Calculated properties

Q: What does r2SCAN give for RbNi2S3 in R-3m?
A: The V/N is 21.3 Å^3/atom.

Task: estimate the r2SCAN result for GaCr3HfSe8 in R3m.
Answer: V/N 22.6 Å^3/atom

Q: What does r2SCAN+U give for MgMnO(PO4) in Cc?
A: The V/N is 10.9 Å^3/atom.

Task: estimate the r2SCAN+rVV10 result for monoclinic C10H18N2O5 in P21, #4.
Answer: V/N 8.0 Å^3/atom